Q: What does r²SCAN give for Ni9CuSi2 (space group P4/mmm)?
A: The density of states within about 0.4 eV of the Fermi level is 0.774 states/eV per atom, the spin polarisation near the Fermi level is -46.20 % and the largest spin moment on one atom is 0.602 μB.

Q: What does SOGGA give for Ag4Cu3 (space group I4mm)?
A: The density of states within about 0.4 eV of the Fermi level is 0.287 states/eV per atom.

Q: What does GGA-PBEsol give for a Gd-on-La substitution (Gd_La) in LaIrAl3 (space group I4mm) (1-in-5 replacement)?
A: The density of states within about 0.4 eV of the Fermi level is 0.623 states/eV per atom, the spin polarisation near the Fermi level is -3.71 %, the net spin moment of the cell is 7.102 μB and the largest spin moment on one atom is 6.976 μB.

Task: estimate the LDA result for Ti6GeSi2 (space group P31m).
Answer: density of states within about 0.4 eV of the Fermi level 0.754 states/eV per atom

Q: What does r²SCAN give for NaLiFe2P2 (space group P4mm)?
A: The density of states within about 0.4 eV of the Fermi level is 0.528 states/eV per atom.

Task: estimate the v2-sregTM result for a neutral native Sb interstitial (Sb_i) in La10In3Sb3 (space group P-62m) (periodic cell with 32 atoms).
Answer: density of states within about 0.4 eV of the Fermi level 1.128 states/eV per atom

Q: What does r²SCAN give for a La-on-Ta substitution (La_Ta) in alpha-Ta2C (space group P-3m1) (1-in-18 replacement)?
A: The density of states within about 0.4 eV of the Fermi level is 0.376 states/eV per atom.

Q: What does vdW-DF-cx give for a Mn-on-Fe substitution (Mn_Fe) in FeIrO4 (space group I41md) (1-in-4 replacement)?
A: The density of states within about 0.4 eV of the Fermi level is 0.552 states/eV per atom, the spin polarisation near the Fermi level is 8.12 %, the net spin moment of the cell is 1.192 μB and the largest spin moment on one atom is 2.429 μB.